1. samarium trihydride (SmH<sub>3</sub>) [P-3c1, no. 165]: r2SCAN (remark: has imaginary modes; may be too low, without LO-TO splitting) maximum phonon frequency 1368 1/cm
2. NaCl-type tin monoselenide, holes: HSE06+SOC Seebeck coefficient S at T = 900 K and doping concentration 1e+18 cm⁻³ -10 μV K⁻¹, Seebeck coefficient S at T = 900 K and doping concentration 1e+19 cm⁻³ 23 μV K⁻¹, Seebeck coefficient S at T = 900 K and doping concentration 1e+20 cm⁻³ 165 μV K⁻¹, Seebeck coefficient S at T = 900 K and doping concentration 1e+21 cm⁻³ 98 μV K⁻¹
3. cobalt thiogallate (CoGa<sub>2</sub>S<sub>4</sub>) [I-4, no. 82]: r2SCAN F<sub>vib</sub>(50 K) 43 meV atom⁻¹, F<sub>vib</sub>(100 K) 40 meV atom⁻¹, F<sub>vib</sub>(200 K) 26 meV atom⁻¹, F<sub>vib</sub>(298 K) 2 meV atom⁻¹, F<sub>vib</sub>(600 K) -112 meV atom⁻¹, F<sub>vib</sub>(1000 K) -321 meV atom⁻¹
4. ordered Hf<sub>0.25</sub>Ti<sub>0.75</sub>N [Pm-3m, no. 221], Ti 2p core level, reference: titanium, in space group 194: r2SCAN E<sub>B</sub> referred to the Fermi level 454.78 eV, shift in binding energy 0.98 eV, initial-state component of the XPS chemical shift 1.18 eV, final-state part of the XPS binding energy shift -0.20 eV
5. BTO (BaTiO<sub>3</sub>) [P2<sub>1</sub>/m, no. 11]: r2SCAN r.m.s. amplitude of vibration of barium parallel to the a axis at 298 K 0.107 Å, rms displacement of Ba along the b axis at 298 K 0.114 Å, u<sub>rms</sub> of Ba along c at 298 K 0.093 Å, r.m.s. amplitude of vibration of titanium parallel to the a axis at 298 K 0.100 Å, rms displacement of Ti along the b axis at 298 K 0.078 Å, u<sub>rms</sub> of Ti along c at 298 K 0.096 Å
6. zinc-blende ZnPo, holes: r²SCAN+SOC (remark: The undoped crystal's own electrons and holes change the coefficient by 10 μV/K or more up to 10¹⁹ per cm³ at 300 K, up to 10¹⁹ at 600 K and up to 10²⁰ at 900 K, and the second set's often at heavier doping and lower temperature too. Those values, of which some even have their sign reversed, hang on the gap, and on giving electrons and holes the same relaxation time. r2SCAN can close a real gap. HSE06 gives these bands no gap) maximum power factor per unit relaxation time (PF/τ) at 300 K 3.7 ×10¹⁰ W/(m K² s), maximum power factor per unit relaxation time (PF/τ) at 600 K 10 ×10¹⁰ W/(m K² s), maximum power factor per unit relaxation time (PF/τ) at 900 K 19 ×10¹⁰ W/(m K² s)
7. Cd<sub>2</sub>Mn<sub>3</sub>O<sub>8</sub> [C2/m, no. 12]: r²SCAN+U convex hull distance ΔE<sub>hull</sub> 0.0 meV atom⁻¹, D<sub>calc</sub> 5.86 g/cm3
8. thortveitite-type zinc pyrovanadate: r2SCAN electron–LO-phonon coupling constant α<sub>e</sub> 4.48, electron polaron stabilization energy 213 meV, electron effective mass including polaronic renormalisation 5.4 m₀, effective LO phonon energy ħω_LO 45 meV